Simulation summary

the reaction RhO(chd)* → Rh(chd)* + O* on Rh(100), chd: 1,3-cyclohexadiene | optB88-vdW//rev-vdW-DF2 (remark: this method puts whole depositions too far uphill) | reaction energy at infinite separation of the adsorbed species: -0.07 eV